DFT results

formula  symmetry  system  theory  remark  result
amorphous indium-gallium oxide (1:1 In:Ga)  -  In atom (neighbours O at 2.04, 2.14, 2.17 and 2.51 Å; H at 1.73 Å; nearest metal Ga at 3.22 Å; 1.73 Å from the defect) at an O vacancy holding two H (charge 0; as two H on metals; the missing O was bonded to 2 In and 1 Ga; nearest metals Ga at 1.7 Å, In at 2.2 Å, In at 2.2 Å, In at 3.6 Å and Ga at 3.7 Å)  LAK ΔSCF on r²SCAN geometries  not checked against measurements; a learned potential made the glass  In 3d XPS binding energy shift vs. the mean over In atoms in the defect-free film -0.05 eV
CuAu-type In0.5Ga0.5As  -  Te_As–V_As center, In and Ga in alternate (001) planes (the real alloy is mostly random), charge +2, atom: In with 2 As at 2.70 to 2.76 Å, 1 Te at 2.93 Å and 1 In at 3.05 Å, 1.9 Å from the defect  HSE06 ΔSCF on r²SCAN geometries  such values missed their lab check, which had only other elements; one k-point can split like atoms by about 0.3 eV  In 3d core-electron binding energy shift (ΔCEBE) relative to the pristine lattice 0.59 eV
amorphous indium-gallium oxide (1:2 In:Ga)  -  In atom (with a share of the trapped electrons; neighbours O at 2.15, 2.21, 2.26, 2.41 and 2.58 Å; nearest metal Ga at 2.79 Å; 1.75 Å from the defect) at an O vacancy (charge 0; the missing O was bonded to 2 In and 1 Ga; nearest metals Ga at 1.5 Å, In at 1.8 Å, In at 2.3 Å, Ga at 3.4 Å and Ga at 3.4 Å)  HSE06 ΔSCF on r²SCAN geometries  not checked against measurements; a learned potential made the glass  In 3d XPS binding energy shift vs. the mean over In atoms in the defect-free film -0.09 eV
amorphous indium-gallium oxide (2:1 In:Ga)  -  In atom (neighbours O at 2.08, 2.09, 2.14 and 2.19 Å; H at 1.83 Å; nearest metal In at 3.29 Å; 1.83 Å from the defect) at two interstitial H from a split H2 (charge 0; as one H on metal and a hydroxyl; the metals nearest to either H are In at 1.8 Å, Ga at 2.6 Å, In at 2.7 Å, In at 2.7 Å and In at 2.8 Å)  HSE06 ΔSCF on r²SCAN geometries  not checked against measurements; a learned potential made the glass  In 3d XPS binding energy shift vs. the mean over In atoms in the defect-free film -0.10 eV
amorphous HfO2 on amorphous InGa3Zn2O8  -  In atom (bonded to 4 O at 2.02 to 2.10 Å; 3.0 Å from the defect's centre; 5.4 Å into the amorphous InGa3Zn2O8 from the interface) at an O vacancy with added 2 H (charge +2; 5.9 Å into the amorphous InGa3Zn2O8 from the interface) in a stack  r²SCAN ΔSCF on HSE06 geometries  atoms' shifts narrowly missed their lab check; one small model of the interface; includes a wider rearrangement of the stack; atoms move off their sites; the passivant doesn't stay bonded at the defect  indium 3d binding energy minus its average over the interior of the amorphous InGa3Zn2O8 lacking the defect 0.48 eV
amorphous In-Ga-Zn oxide (In:Ga:Zn = 3:1:1)  -  In atom (with a share of the trapped electrons; neighbours O at 2.03, 2.10 and 2.21 Å; nearest metal In at 2.71 Å; 3.85 Å from the defect) at interstitial H (charge -1; as a hydroxyl; nearest metals Zn at 2.4 Å, Zn at 2.7 Å, In at 2.7 Å, In at 2.9 Å and In at 2.9 Å)  HSE06 ΔSCF on r²SCAN geometries  not checked against measurements; a learned potential made the glass; metals trap two of the electrons, and in HSE06 such forms are almost never as stable as charge +1; includes a lasting rearrangement of the glass; without the cell's charged background, about 0.2 eV higher per unit of positive charge  In 3d XPS binding energy shift vs. the mean over In atoms in the defect-free film -0.29 eV
amorphous In-Ga-Zn oxide (In:Ga:Zn = 2:1:1)  -  In atom (neighbours O at 2.08, 2.11, 2.12, 2.13 and 2.17 Å; nearest metal Zn at 2.96 Å; 2.32 Å from the defect) at an O vacancy (charge +2; the missing O was bonded to 2 In and 1 Ga; nearest metals In at 2.0 Å, In at 2.3 Å, Ga at 2.5 Å, In at 3.1 Å and In at 3.4 Å)  HSE06 ΔSCF on r²SCAN geometries  not checked against measurements; a learned potential made the glass; includes a lasting rearrangement of the glass; without the cell's charged background, about 0.2 eV higher per unit of positive charge  In 3d XPS binding energy shift vs. the mean over In atoms in the defect-free film 0.21 eV
amorphous Al2O3 on amorphous InGa3Zn2O8  -  In atom (bonded to 6 O at 2.05 to 2.49 Å; 2.5 Å from the defect's centre; 1.5 Å into the amorphous InGa3Zn2O8 from the interface) at an O vacancy with added 2 H (charge +2; 0.1 Å into the amorphous Al2O3 from the interface) in a stack  HSE06 ΔSCF  atoms' shifts narrowly missed their lab check; one small model of the interface; includes a wider rearrangement of the stack  indium 3d binding energy minus its average over the interior of the amorphous InGa3Zn2O8 lacking the defect 0.65 eV
zinc-blende CdTe  F-43m  Cl on Te's site next to In on Cd's site, charge 0, atom: In with 3 Te at 3.10 Å and 1 Cl at 3.31 Å, part of the defect  r²SCAN ΔSCF  such values missed their lab check, which had only other elements  In 3d core-level binding energy shift relative to substitutional In on the Cd site in charge state +1 -1.33 eV; In 3d BE shift due to initial-state effects, relative to the In-on-Cd defect at q = +1 -1.62 eV; final-state component of the In 3d CLS (vs. In_Cd with q = +1) 0.29 eV
amorphous indium-zinc oxide (1:2 In:Zn)  -  In atom (neighbours O at 2.11, 2.15, 2.21 and 2.32 Å; H at 1.80 Å; nearest metal Zn at 3.01 Å; 1.8 Å from the defect) at an O vacancy holding two H (charge 0; as two H on metals; the missing O was bonded to 1 In and 3 Zn; nearest metals Zn at 1.9 Å, Zn at 2.0 Å, In at 2.1 Å, Zn at 2.7 Å and Zn at 2.9 Å)  LAK ΔSCF on r²SCAN geometries  not checked against measurements; a learned potential made the glass  In 3d XPS binding energy shift vs. the mean over In atoms in the defect-free film 0.15 eV
In2O3 in the amorphous phase  -  In atom (neighbours O at 2.08, 2.19, 2.20, 2.24 and 2.29 Å; H at 1.90 Å; nearest metal In at 3.18 Å; 1.9 Å from the defect) at interstitial H (charge -1; as H on metal; nearest metals In at 1.9 Å, In at 2.0 Å, In at 2.9 Å, In at 3.3 Å and In at 3.4 Å)  LAK ΔSCF on r²SCAN geometries  not checked against measurements; a learned potential made the glass; the structure isn't a minimum in HSE06; usually not the lowest form at this charge; without the cell's charged background, about 0.2 eV higher per unit of positive charge  In 3d XPS binding energy shift vs. the mean over In atoms in the defect-free film -0.24 eV
amorphous In-Zn oxide (In:Zn = 5:1)  -  In atom (neighbours O at 2.07, 2.15, 2.19, 2.29 and 2.42 Å; H at 1.91 Å; nearest metal In at 3.22 Å; 1.91 Å from the defect) at an O vacancy holding one H (charge -1; as H on metal; the missing O was bonded to 3 In; nearest metals In at 1.8 Å, In at 2.1 Å, In at 2.4 Å, In at 3.4 Å and In at 3.6 Å)  r²SCAN ΔSCF  not checked against measurements; a learned potential made the glass; it may ionize in a larger cell; metals trap two of the electrons, and in HSE06 such forms are almost never as stable as charge +1; without the cell's charged background, about 0.2 eV higher per unit of positive charge  In 3d XPS binding energy shift vs. the mean over In atoms in the defect-free film 0.11 eV
amorphous In-Ga-Zn oxide (In:Ga:Zn = 3:1:2)  -  In atom (with a share of the trapped electrons; neighbours O at 2.15, 2.16, 2.22 and 2.22 Å; nearest metal In at 2.73 Å; 2.15 Å from the defect) at an O vacancy holding one H (charge -1; as H on metal; the missing O was bonded to 3 In and 1 Ga; nearest metals In at 2.0 Å, Ga at 2.1 Å, In at 2.2 Å, In at 2.2 Å and Zn at 3.3 Å)  r²SCAN ΔSCF  not checked against measurements; a learned potential made the glass; it may ionize in a larger cell; metals trap two of the electrons, and in HSE06 such forms are almost never as stable as charge +1; without the cell's charged background, about 0.2 eV higher per unit of positive charge  In 3d XPS binding energy shift vs. the mean over In atoms in the defect-free film -0.46 eV
amorphous In-Ga-Zn oxide (In:Ga:Zn = 4:1:1)  -  metal atom (of those within 4 Å) whose 1s level changes most at interstitial H (charge +1)  LAK ΔSCF on r²SCAN geometries  not checked against measurements; a learned potential made the glass; without the cell's charged background, about 0.2 eV higher per unit of positive charge; some sites aren't minima in HSE06; some sites include a lasting rearrangement of the glass  avg. ΔBE(In 3d) (10 sites bonded to 5 O, vs. mean In BE of the defect-free film) 0.29 eV; avg. ΔBE(In 3d) (12 sites bonded to 6 O, vs. mean In BE of the defect-free film) 0.19 eV
a-Al2O3/a-In3GaZn2O8 stack  -  In atom (bonded to 5 O at 2.05 to 2.36 Å; 3.3 Å from the defect's centre; 0.4 Å into the amorphous In3GaZn2O8 from the interface) at C on O's site with added H (charge +7; 0.6 Å into the amorphous In3GaZn2O8 from the interface) in a stack  HSE06 ΔSCF  atoms' shifts narrowly missed their lab check; one small model of the interface; includes a wider rearrangement of the stack; an unsure alignment; atoms move off their sites  indium 3d binding energy minus its average over the interior of the amorphous In3GaZn2O8 lacking the defect 1.63 eV
amorphous indium-gallium oxide (3:1 In:Ga)  -  In atom (neighbours O at 2.06, 2.13, 2.16 and 2.19 Å; H at 1.87 Å; nearest metal Ga at 3.14 Å; 1.87 Å from the defect) at interstitial H (charge -1; as H on metal; nearest metals In at 1.9 Å, In at 2.0 Å, Ga at 2.7 Å, In at 3.2 Å and In at 3.2 Å)  r²SCAN ΔSCF  not checked against measurements; a learned potential made the glass; usually not the lowest form at this charge; includes a lasting rearrangement of the glass; without the cell's charged background, about 0.2 eV higher per unit of positive charge  In 3d XPS binding energy shift vs. the mean over In atoms in the defect-free film 0.04 eV
amorphous InGaZnO_x (In/Ga/Zn molar ratio 5/1/6)  -  In atom (neighbours O at 2.06, 2.15, 2.18 and 2.32 Å; H at 1.81 Å; nearest metal Zn at 3.10 Å; 1.81 Å from the defect) at an O vacancy with one H 2.5 Å away (charge -1; as H on metal; the missing O was bonded to 3 In; the metals nearest to the vacant site are In at 1.9 Å, In at 2.2 Å, In at 2.4 Å, In at 2.5 Å and Ga at 3.6 Å)  LAK ΔSCF on r²SCAN geometries  not checked against measurements; a learned potential made the glass; it may ionize in a larger cell; metals trap two of the electrons, and in HSE06 such forms are almost never as stable as charge +1; includes a lasting rearrangement of the glass; without the cell's charged background, about 0.2 eV higher per unit of positive charge  In 3d XPS binding energy shift vs. the mean over In atoms in the defect-free film 0.24 eV
amorphous InGaZnO_x (In/Ga/Zn molar ratio 5/1/3)  -  In atom (neighbours O at 2.12, 2.12, 2.16, 2.19, 2.33 and 2.46 Å; nearest metal Zn at 3.23 Å; 3.67 Å from the defect) at interstitial H (charge +1; as a hydroxyl; nearest metals Ga at 2.3 Å, In at 2.5 Å, Ga at 2.8 Å, In at 2.9 Å and Zn at 3.0 Å)  HSE06 ΔSCF on r²SCAN geometries  not checked against measurements; a learned potential made the glass; includes a lasting rearrangement of the glass; without the cell's charged background, about 0.2 eV higher per unit of positive charge  In 3d XPS binding energy shift vs. the mean over In atoms in the defect-free film -0.24 eV
amorphous InGaZnO_x (In/Ga/Zn molar ratio 10/1/1)  -  random atom, defect-free  HSE06 ΔSCF on r²SCAN geometries  not checked against measurements; a learned potential made the glass  ΔEB(In 3d) relative to the In average in the defect-free film (mean of 14 sites) 0.05 eV; lowest of 14 site-resolved indium 3d binding-energy shifts, with the indium mean in the defect-free film taken as zero -0.28 eV; shift in In 3d core-electron binding energy (ΔCEBE) from the In average of the film without defects, maximum of 14 sites 0.32 eV; In 3d binding energy shift scatter (1σ, 14 sites) 0.18 eV; avg. ΔBE(In 3d) (6 sites bonded to 5 O, vs. mean In BE of the defect-free film) 0.12 eV; avg. ΔBE(In 3d) (8 sites bonded to 6 O, vs. mean In BE of the defect-free film) 0.01 eV
amorphous In-Ga-Zn oxide (In:Ga:Zn = 1:2:1)  -  In atom (neighbours O at 2.08, 2.16, 2.17, 2.23 and 2.27 Å; nearest metal Ga at 2.93 Å; 3.03 Å from the defect) at an O vacancy (charge +2; the missing O was bonded to 1 In, 1 Ga and 1 Zn; nearest metals Ga at 1.9 Å, Zn at 2.1 Å, In at 3.0 Å, In at 3.1 Å and In at 3.4 Å)  r²SCAN ΔSCF  not checked against measurements; a learned potential made the glass; the structure isn't a minimum in HSE06; includes a lasting rearrangement of the glass; without the cell's charged background, about 0.2 eV higher per unit of positive charge  In 3d XPS binding energy shift vs. the mean over In atoms in the defect-free film 1.07 eV
amorphous InGaZnO4 generated with a cooling rate of 3 K/ps  -  In atom (with a share of the trapped electrons; neighbours O at 2.20, 2.27, 2.28, 2.29 and 2.41 Å; nearest metal Ga at 2.86 Å; 1.78 Å from the defect) at an O vacancy with one H 2.3 Å away (charge -1; as H on metal; the missing O was bonded to 2 In and 1 Ga; the metals nearest to the vacant site are Ga at 1.4 Å, In at 1.8 Å, In at 2.2 Å, Ga at 3.3 Å and Zn at 3.5 Å)  HSE06 ΔSCF on r²SCAN geometries  not checked against measurements; a learned potential made the glass; metals trap two of the electrons, and in HSE06 such forms are almost never as stable as charge +1; without the cell's charged background, about 0.2 eV higher per unit of positive charge  In 3d XPS binding energy shift vs. the mean over In atoms in the defect-free film 0.03 eV
amorphous InGaZnO_x (In/Ga/Zn molar ratio 1/1/2)  -  In atom (with a share of the trapped electrons; neighbours O at 2.15, 2.24, 2.32 and 2.33 Å; nearest metal Zn at 2.67 Å; 1.89 Å from the defect) at an O vacancy with one H 3.7 Å away (charge -1; as H on metal; the missing O was bonded to 2 Ga and 1 Zn; the metals nearest to the vacant site are Zn at 1.4 Å, In at 1.9 Å, Zn at 2.3 Å, Ga at 3.0 Å and Zn at 3.3 Å)  HSE06 ΔSCF on r²SCAN geometries  not checked against measurements; a learned potential made the glass; metals trap two of the electrons, and in HSE06 such forms are almost never as stable as charge +1; without the cell's charged background, about 0.2 eV higher per unit of positive charge  In 3d XPS binding energy shift vs. the mean over In atoms in the defect-free film -0.47 eV
a-HfO2/a-In3GaZn2O8 stack  -  In atom (bonded to 5 O at 2.04 to 2.34 Å; 2.2 Å from the defect's centre; 3.1 Å into the amorphous In3GaZn2O8 from the interface) at an O vacancy (charge +2; 4.0 Å into the amorphous In3GaZn2O8 from the interface) in a stack  r²SCAN ΔSCF on HSE06 geometries  atoms' shifts narrowly missed their lab check; one small model of the interface; atoms move off their sites; the defect has rebonded away from its first site  indium 3d binding energy minus its average over the interior of the amorphous In3GaZn2O8 lacking the defect 0.83 eV
amorphous InGaZnO_x (In/Ga/Zn molar ratio 1/4/1)  -  In atom (neighbours O at 2.04, 2.15, 2.17, 2.19, 2.22 and 2.35 Å; nearest metal Ga at 2.99 Å), pristine, quenched model 6  LAK ΔSCF on r²SCAN geometries  not checked against measurements; a learned potential made the glass  In 3d XPS binding energy shift vs. the mean over In atoms in the defect-free film -0.34 eV